Calculated properties

Within PBEsol, ordered Ga0.875Al0.125P (P-4m2, no. 115) (+1.2% biaxial strain in the (001) plane) is found to have a lattice parameter a of 3.896 angstrom, a lattice parameter c of 21.52 angstrom, a crystal density of 3.878 g/cm3, a ⟨dNN⟩ of 2.367 angstrom, a distance from gallium to the closest atom in its first coordination shell of 2.366 angstrom and a longest Ga bond length in the first coordination shell of 2.370 angstrom.
Within PBE, AlSnCoRu (P4mm, no. 99) (+2% biaxial strain in the (001) plane, other dimensions held) is found to have a ⟨dNN⟩ of 2.663 angstrom, a distance from ruthenium to the closest atom in its first coordination shell of 2.650 angstrom and a longest Ru bond length in the first coordination shell of 3.162 angstrom.
SnSSe (R3m, no. 160) was studied in r2SCAN+D3(BJ), where its crystal density equals 5.323 g/cm3, its ⟨dNN⟩ equals 2.674 angstrom, its lattice parameter a equals 3.671 angstrom, its lattice parameter c equals 18.43 angstrom and its mean distance between the tin site and the 6 closest atoms equals 2.688 angstrom.
Ge9Si (I-4m2) (-1.2% biaxial strain in the (001) plane) was studied in GFN1-xTB (tight binding), where its total energy per atom referenced to zero strain equals 2.382 meV per atom and its average in-plane stress (σxx + σyy)/2 (tensile > 0) equals -1.337 GPa.
Within PBEsol, AlGa2Sb3 (I-4m2, no. 119) is found to have a harmonic mean of the directional hole effective masses of 0.073 m₀, a VRH shear modulus G of 30.78 GPa, a VRH-averaged elastic modulus E of 77.31 GPa, a c11 of 99.61 GPa and a c12 of 20.89 GPa.
SZO (Amm2, no. 38) was studied in GW (G0W0 from PBE), where its calculated direct gap Eg,dir equals 5.429 eV.
Within HSE06, Mn2HfTiO6 (R3) is found to have a magnetic moment per atom of 0.00 μB/atom.
Within PBE, ordered AlAs0.5Sb0.5 (P-4m2, no. 115) is found to have a harmonic mean of the directional hole effective masses of 0.188 m₀, a VRH shear modulus G of 33.17 GPa, a VRH-averaged elastic modulus E of 83.40 GPa, a c11 of 108.1 GPa and a c12 of 22.62 GPa.
Within PBEsol, Sn3In5Ag3Sb (Amm2, no. 38) is found to have a volume per atom of 25.6 Å³ per atom.
Within PBEsol, Si4GeCSn2 (Pm, no. 6) is found to have a lattice parameter a of 6.727 angstrom, a b-axis lattice constant of 3.874 angstrom, a lattice parameter c of 6.775 angstrom, a crystal density of 4.331 g/cm3, a ⟨dNN⟩ of 2.203 angstrom and a β angle of the conventional unit cell of 109.4 deg.
Within r2SCAN, Cd4S2SeTe (Cm, no. 8) (-3% biaxial strain in the (001) plane) is found to have a lattice parameter a of 15.48 angstrom, a b-axis lattice constant of 4.206 angstrom, a lattice parameter c of 7.597 angstrom, a crystal density of 5.373 g/cm3, a ⟨dNN⟩ of 2.585 angstrom and a distance from selenium to the closest atom in its first coordination shell of 2.628 angstrom.
SrPbSnTiO6 (I-4) (+1.5% biaxial strain in the (100) plane, other dimensions held) was studied in LDA, where its ⟨dNN⟩ equals 2.090 angstrom, its distance from oxygen to the closest atom in its first coordination shell equals 1.950 angstrom and its longest O bond length in the first coordination shell equals 2.080 angstrom.
Within r2SCAN, GeSi2O6 (C222, no. 21) (+1% biaxial strain in the (100) plane) is found to have a calculated direct gap Eg,dir of 5.054 eV.
Experiment gives unstrained CeO2 (Fm-3m) a static permittivity of 22 (ceramic). ceria (cerium dioxide) (Fm-3m, no. 225) (-2% biaxial strain in the (111) plane) was studied in PBEsol, where its static dielectric constant ε0 equals 26.4.
As measured, Fe (Im-3m) has a bulk modulus of 168 GPa (bcc). iron (Im-3m, no. 229) (started as Fmmm) was studied in LDA, where its bulk modulus K equals 254 GPa.
WTaIrPt (Pmm2) (at 8 GPa) was studied in r2SCAN, where its longest Ta bond length in the first coordination shell equals 2.838 angstrom and its dilatation ΔV/V equals -2.425 %.